DFT results

r2SCAN+rVV10 run on monoclinic Hf₀.₅Zr₀.₅O₂, space group P21/c, with Ba on 6.25% and W on 6.25% of cation sites, fully relaxed, single Hf₁₄Zr₁₄Ba₂W₂O₆₄ SQS finished: mean Born dynamical charge of Ba = 2.92 e, mean Born dynamical charge of Hf = 5.26 e, mean Born dynamical charge of Zr = 5.31 e, mean Born dynamical charge of W = 6.99 e, mean Born dynamical charge of O = -2.62 e